CrTi2ZrN4 in R3m, O substituting for N (next to 3 Cr and 3 Ti), 1 in 16 / DFT-PBEsol / substitution energy -1.69 eV
monoclinic In3AlSb4 in Cm, #8, Si atom occupying a Sb lattice site (site 7 of 8), 1 in 16 / PET-OMAD-S (machine-learned potential) / substitution energy 0.93 eV